| Crystal | Space group | Functional | Result |
|---|---|---|---|
| tetragonal Cr1 Pt2 Rh1 | P4/mmm | r2SCAN | density of states at the Fermi energy including spin-orbit interaction 1.12 per eV per atom; cohesive energy with SOC 5.04 eV per atom |
| monoclinic Bi4 Ca2 Sc1 Zr1 | P2/m | r2SCAN+rVV10 | density of states at the Fermi energy including spin-orbit interaction 0.25 per eV per atom |
| rhombohedral O12 Pa1 Rb2 U3 | R3̄m | r2SCAN | density of states at the Fermi energy including spin-orbit interaction 0.49 per eV per atom |
| Sc12Pt6In | Im-3 | r2SCAN | density of states at the Fermi energy including spin-orbit interaction 0.67 per eV per atom |
| monoclinic Ba3 Li2 Np1 O6 | C2/m | r2SCAN | density of states at the Fermi energy including spin-orbit interaction 0.07 per eV per atom |
| hexagonal Ag7 Au2 | P6̄2m | r2SCAN | density of states at the Fermi energy including spin-orbit interaction 0.25 per eV per atom |
| tetragonal Al1 Pt2 Zn1 | P4/mmm | r2SCAN | density of states at the Fermi energy including spin-orbit interaction 0.22 per eV per atom; cohesive energy with SOC 4.67 eV per atom |
| trigonal La2 Pd1 Rh3 Sn2 | P3m1 | r2SCAN | density of states at the Fermi energy including spin-orbit interaction 0.51 per eV per atom |
| monoclinic Ga1 Ni2 Pt6 | C2/m | r2SCAN | density of states at the Fermi energy including spin-orbit interaction 0.66 per eV per atom |
| orthorhombic Au3 La4 Rh1 | Pmm2 | r2SCAN | density of states at the Fermi energy including spin-orbit interaction 0.67 per eV per atom |
| tetragonal Ba1 Bi1 La1 | I4/mmm | r2SCAN+rVV10 | density of states at the Fermi energy including spin-orbit interaction 0.82 per eV per atom |
| tetragonal La2 Ni1 Pt3 Sn4 | P4̄m2 | r2SCAN | density of states at the Fermi energy including spin-orbit interaction 0.57 per eV per atom |
| orthorhombic Ca1 Ir1 Si2 | Cmcm | r2SCAN | density of states at the Fermi energy including spin-orbit interaction 0.33 per eV per atom; cohesive energy with SOC 5.18 eV per atom |
| orthorhombic Ga1 Ir1 Ru1 Y2 | Imm2 | r2SCAN | density of states at the Fermi energy including spin-orbit interaction 0.52 per eV per atom |
| PtAlO2 | R-3m | r2SCAN | density of states at the Fermi energy including spin-orbit interaction 0.11 per eV per atom; cohesive energy with SOC 5.80 eV per atom |
| cubic Ge1 Ir2 Mg1 | Fm3̄m | r2SCAN | density of states at the Fermi energy including spin-orbit interaction 0.32 per eV per atom |
| tetragonal Bi1 Sc3 | I4/mmm | r2SCAN | density of states at the Fermi energy including spin-orbit interaction 0.56 per eV per atom |
| hexagonal C2 S1 Sb1 Ti4 | P6̄m2 | r2SCAN | density of states at the Fermi energy including spin-orbit interaction 0.43 per eV per atom |
| Rb2U2TiSe6 | C2/m | r2SCAN+rVV10 | density of states at the Fermi energy including spin-orbit interaction 0.24 per eV per atom |
| tetragonal Ge1 Rh5 Sn1 | P4/mmm | r2SCAN | density of states at the Fermi energy including spin-orbit interaction 0.79 per eV per atom |
| tetragonal Co1 Pt5 | P4/mmm | r2SCAN | density of states at the Fermi energy including spin-orbit interaction 1.14 per eV per atom; cohesive energy with SOC 5.12 eV per atom |
| monoclinic Au1 Cu2 Ni2 Zn2 | C2/m | r2SCAN | density of states at the Fermi energy including spin-orbit interaction 0.47 per eV per atom |
| tetragonal F1 Pu1 S1 | P4/nmm | r2SCAN | density of states at the Fermi energy including spin-orbit interaction 0.55 per eV per atom |
| monoclinic Br8 Mn2 Tl3 | C2/m | r2SCAN+U+rVV10 | density of states at the Fermi energy including spin-orbit interaction 0.36 per eV per atom |
| Hf3ZrC2S2 | P3m1 | r2SCAN | density of states at the Fermi energy including spin-orbit interaction 0.15 per eV per atom; cohesive energy with SOC 7.10 eV per atom |
| Au8GaGe2 | P2/m | r2SCAN | density of states at the Fermi energy including spin-orbit interaction 0.32 per eV per atom |
| tetragonal Nb1 W8 | I4/mmm | r2SCAN | density of states at the Fermi energy including spin-orbit interaction 0.35 per eV per atom; cohesive energy with SOC 7.49 eV per atom |
| orthorhombic Al1 Fe2 Pt5 | Pbam | r2SCAN | density of states at the Fermi energy including spin-orbit interaction 0.42 per eV per atom; cohesive energy with SOC 5.32 eV per atom |
| Ir2HfIn | I4/mmm | r2SCAN | density of states at the Fermi energy including spin-orbit interaction 0.22 per eV per atom |
| cubic La6 Sr1 Te8 | Fm3̄m | r2SCAN+rVV10 | density of states at the Fermi energy including spin-orbit interaction 0.35 per eV per atom |
| Mg2Hg | Pnma | r2SCAN | density of states at the Fermi energy including spin-orbit interaction 0.34 per eV per atom |
| Ca2NiAl4Sn2 | I4/mmm | r2SCAN | density of states at the Fermi energy including spin-orbit interaction 0.34 per eV per atom |